| formula | system | theory | remark | result |
|---|---|---|---|---|
| Ru(0001) (clean surface) | reaction Hf(NMe2)4 → C8H23HfN4* + H* (by C-H scission; Hf(NMe2)4 = tetrakis(dimethylamido)hafnium) at a full inhibitor layer of pentanenitrile (bound by BuCN → C5H8N* + ½ H2; 2.5 per nm²), 1.57 nm² cell, gas at 10 Pa | transition-state theory on optB88-vdW//r2SCAN+rVV10 | not checked against measurements; assumes that the H is carried off; with estimated vibrations | common logarithm of the net per-site reaction rate in s⁻¹ at 150 °C, competition from other reactions ignored -1.4; common logarithm of the net per-site reaction rate in s⁻¹ at 250 °C, competition from other reactions ignored -2.4; common logarithm of the net per-site reaction rate in s⁻¹ at 350 °C, competition from other reactions ignored -3.0 |
| NH-terminated TiN(111) (a full NH monolayer on the sites of the next N layer) | reaction N-H* + RuCp2 → N-Ru(C5H5)* + CpH (RuCp2 = bis(cyclopentadienyl)ruthenium), 0.93 nm² cell | optB88-vdW//r2SCAN+rVV10 | r2SCAN+rVV10 missed its lab check on barriers | activation energy from the adsorbed state 2.98 eV; apparent activation energy relative to the separated reactants 2.27 eV |
| Cu(111) (clean surface) | reaction Ru(EtCp)2 → Ru(EtCp)* + EtCp* (Ru(EtCp)2 = bis(ethylcyclopentadienyl)ruthenium) at a full inhibitor layer of butylsilane (bound by SiH3(nBu) → SiC4H11* + ½ H2; 6.1 per nm²), 1.48 nm² cell, gas at 10 Pa | transition-state theory on optB88-vdW//r2SCAN+rVV10 | not checked against measurements; a surface atom is drawn up, over an unknown barrier; from a constrained structure, not a true saddle; its electronic state is in doubt; with estimated vibrations | log10[k(250 °C)/s⁻¹] for the adsorbed precursor state reacting -33.3 |
| OH-terminated amorphous HfO₂ (6.7 OH nm⁻²) | reaction HfCl4 → HfCl3* + Cl* at a full inhibitor layer of butyl(dimethylamino)dimethylsilane (bound by SiMe2(nBu)(NMe2) + H* → SiC6H15* + C2H7N; 2.5 per nm²), 1.19 nm² cell | rev-vdW-DF2//r2SCAN+rVV10 | not checked against measurements; in the adsorbed product the ligand only bridges to the surface; one patch of a glass that a learned potential made; other bonds change too | reaction energy from the separated reactants to the adsorbed products -1.21 eV |
| OH-terminated amorphous SiO₂ (4.1 OH nm⁻²) | reaction O-H* + SiHCl3 → O-SiHCl2* + HCl, 1.45 nm² cell | r2SCAN+rVV10 | this method missed its lab check on barriers; a lower path may exist; one patch of a glass that a learned potential made; the reference surface relaxed to a lower form; the slab has a lower form | apparent activation energy relative to the separated reactants 0.21 eV |
| W(110) (clean surface) | (cyclopentadienyl)tris(dimethylamido)zirconium adsorbed on a full inhibitor layer of (dimethylamino)trimethylsilane (bound by SiMe3(NMe2) → SiC5H14N* + ½ H2; 2.0 per nm²), less one molecule per cell,, 1.48 nm² cell | r2SCAN+rVV10 | - | d_min(C_molecule–W_surface) 2.14 Å; height of the precursor's Zr relative to the undisturbed layer's topmost non-H atom -0.6 Å; Bader net charge of the adsorbate -1.26 e |
| amorphous MoO3 with 4.1 OH per nm² (a model of molybdenum's native oxide), carrying the product of Ru(cymene)(chd) → Ru(cymene)* + chd | reaction Ru(cymene)* + H2 → RuH(cymene)* + H* (with that H on an atom that held the fragment), 1.46 nm² cell, gas at 10 Pa | transition-state theory on rev-vdW-DF2//r2SCAN+rVV10 | not checked against measurements; a lower path may exist; from a constrained structure, not a true saddle; includes a rearrangement of the surface; one patch of a glass that a learned potential made; the precursor's own reaction is doubtful; with estimated vibrations | Arrhenius activation energy of the reaction from the adsorbed state at 250 °C 0.24 eV; log10[k(250 °C)/s⁻¹] for the adsorbed precursor state reacting 11.9; log10 of the forward rate per site in s⁻¹ at 250 °C, ignoring the reverse reaction 2.9 |
| clean (010) surface of orthorhombic NiSi (Pnma, b < a and b < c) | bis(ethylcyclopentadienyl)ruthenium adsorbed on a full inhibitor layer of (dimethylamino)trimethylsilane (bound by SiMe3(NMe2) → SiC5H14N* + ½ H2; 0.9 per nm²), 1.13 nm² cell | rev-vdW-DF2//r2SCAN+rVV10 | not checked against measurements; the slab has a lower form | energy of molecular adsorption, with negative values meaning bound -1.09 eV |